First-principles data

DFT (PBEsol) predicts that chalcopyrite AgAlSe2 (uniaxially strained by +2% along [100], zero transverse strain) (remark: without LO-TO splitting) has a top zone-centre optical mode of 346 1/cm.

DFT (PBEsol) gives Mg4PdAg2 (R-3m) a resistivity ρ at 300 K of 7 μΩ-cm.

TM gives MgCd3STe3 (R3m) a volume of 32 Å³ per atom.

DFT (PBEsol) predicts that Hg3Zn2STe4 (Cm) has a lowest q = 0 optical phonon frequency ν_opt (minus sign if imaginary) of 19.30 1/cm.

DFT (r2SCAN) predicts that ordered In0.8Ga0.2As (Imm2) (keeping the In4GaP5 lattice) has an average nearest-neighbor distance of 2.483 angstrom and an average distance from the As site to its 4 nearest neighbors of 2.520 angstrom.

DFT (r2SCAN) gives In3SiCN3 (Pm) an electron band mass of 0.15 m_e.

SOGGA gives MgNbGa2 (P4/mmm) an E_form of -0.2 eV atom⁻¹.

DFT (LDA) predicts that As2SSe2 (R-3m) (-2.25% biaxial strain in the (0001) plane, other dimensions held) has an elastic strain energy of 12.42 meV/atom and a mean in-plane stress (negative in compression) of -4.429 GPa.

PET-OMAD-S (machine-learned potential) gives GaB3N4 (Cm) an incompressibility of 299 GPa.

HISS gives CaAlGaPo4 (I222) (remark: without LO-TO splitting) a top zone-centre optical mode of 303 1/cm.

AM05 predicts that CaNi2P4 (I4/mmm) (remark: doubtful: it includes the strain energy of another functional's geometry) has an E_form of -0.7 eV atom⁻¹.

hybrid DFT (HSE06) predicts that SrCaTi2N4 (P4mm) has a calculated minimum vertical band gap of 1.970 eV.